DFT results

| Crystal | Space group | System | Theory | Remark | Result |
|---|---|---|---|---|---|
| Pb2GeSn | P3m1 | -2.4% biaxial strain in the (0001) plane | DFT (PBEsol) | without LO-TO splitting | ω_max(Γ) 184 cm-1 |
| monoclinic yttrium scandium indium selenide (YSc2In3Se6) | #12 | - | r²SCAN+rVV10 | - | volume 26.0 Å3/atom |
| hexagonal zirconium nickel arsenide (ZrNiAs) | #194 | - | DFT (PBEsol) | - | E_form -0.95 eV atom⁻¹ |
| orthorhombic ZnMgNaKP2 | #25 | - | PET-MAD-S 1.6 (machine-learned potential) | - | alloy formation enthalpy from the P4mm parent compounds KNaMg2P2 and KNaZn2P2 -8.13 meV/atom |
| trigonal barium scandium zirconium oxide (Ba3Sc2ZrO9) | #164 | under biaxial strain of +1.5% in the (11-20) plane | DFT (PBEsol) | - | lowest optical phonon frequency at Γ (imaginary shown as negative) 74.46 cm-1 |
| Li2MgCdSb2 | P-4m2 | - | DFT (r2SCAN) | - | E_form -0.59 eV atom⁻¹ |
| tetragonal indium aluminum antimonide (InAl4Sb5) | #82 | - | DFT (r2SCAN) | - | volume 30.5 Å3/atom |
| cubic titanium germanide (Ti7Ge) | #200 | - | RPA@r²SCAN | doubtful: it includes the strain energy of another functional's geometry | E_form -0.10 eV atom⁻¹ |
| rhombohedral intermetallic Ta2NbAu6 | #166 | - | DFT (r2SCAN) | - | N(E) within ~0.4 eV of E_F 0.318 states/eV per atom; highest zone-center phonon frequency of the computed cell 182.6 cm-1; alloy formation enthalpy from the P6/mmm parent compounds NbAu2 and TaAu2 -1.204 meV/atom |
| monoclinic zirconium scandium gallium nitride (Zr6ScGa2N3) | #12 | - | r²SCAN+rVV10 | - | N(E) within ~0.4 eV of E_F 0.711 states/eV per atom |
| rhombohedral intermetallic YIr2Zn | #160 | - | DFT (PBEsol) | - | volume 18.6 Å3/atom |
| rhombohedral lanthanum sulfoiodide | #166 | - | HSE06+D3(BJ) | - | calculated lowest direct bandgap 3.901 eV |
| tetragonal intermetallic MoCoAl5 | #123 | - | DFT (r2SCAN) | - | N(E) within ~0.2 eV of E_F 0.436 states/eV per atom; electron spin polarization in an energy window around E_F -1.14 %; largest on-site spin moment 0.906 μB |
| monoclinic Al3InP2Sb2 | #5 | cell parameters taken from InGa3P2Sb2 | hybrid DFT (HSE06) | - | calculated electronic band gap 1.77 eV |
| rhombohedral sodium rhenium chloride (NaReCl6) | #148 | - | DFT (PBEsol) | doubtful: two programs disagree under PBEsol | volume 26.9 Å3/atom |
| Hf4Pt4Zn3Hg | P-1 | - | DFT (r2SCAN) | - | calculated density 14.97 g/cm³; average nearest-neighbor distance 2.674 Å; lattice parameter along the a axis 4.978 Å; unit cell dimension b 6.927 Å; lattice parameter c 6.927 Å; average distance between Zn and its 12 nearest neighbours 2.901 Å |